DFT results

Task: estimate the rev-vdW-DF2 result for ReIr5 in Cmmm.
Answer: electronic DOS in a window of about ±0.4 eV centered on the Fermi energy 0.774 states/eV per atom

Task: estimate the DFT-HSE06 result for Pd2P4S11O in P2 (remark: doubtful: the cell and its end members may not have kept one structure).
Answer: energy of mixing ΔE_mix (reference states: PdP2O6 and PdP2S6, both in space group Pmna) 16.86 meV/atom

Task: estimate the PET-OMat-S (machine-learned potential) result for Ta6NiPt in Pm-3.
Answer: mean atomic volume 17.0 Å3/atom

Q: What does DFT-PBEsol give for hexagonal Mn3Ge in P63/mmc (+2.4% biaxial strain in the (0001) plane)?
A: The lowest zone-centre optic mode frequency (negative when imaginary) is 117.7 cm-1.

Q: What does GFN1-xTB (tight binding) give for In4AsP3 in Pm-3m (+2% uniaxial strain along [110])?
A: The energy relative to the unstrained structure is 1.418 meV/atom and the uniaxial stress σ (positive in tension) is 1.305 GPa.

Task: estimate the GAM result for Al6PAs3Sb2 in P3m1.
Answer: formation enthalpy 0.27 eV atom⁻¹

Task: estimate the PET-OMAD-S (machine-learned potential) result for Mg2AsN3 in Cmc21.
Answer: formation enthalpy -0.56 eV atom⁻¹

Task: estimate the DFT-r2SCAN result for Na2SCl4IBr in I4.
Answer: mean atomic volume 29.4 Å3/atom